Dissolved Pt in HfN (Fm-3m) (rich limits set by the pure elements or spontaneous vacancies, ignoring other compounds) was studied in PBEsol on r2SCAN geometries (remark: the same calculation in r2SCAN missed its lab check), where its Q (V_Hf mechanism, equilibrium, Hf-rich, from the most stable site) equals 6.79 eV, its activation energy for N-vacancy-mediated diffusion at equilibrium under Hf-rich conditions, referenced to the most stable site equals 3.42 eV, its activation energy for Hf-vacancy-mediated diffusion at equilibrium under N-rich conditions, referenced to the most stable site equals 2.96 eV and its Q (V_N mechanism, equilibrium, N-rich, from the most stable site) equals 7.17 eV.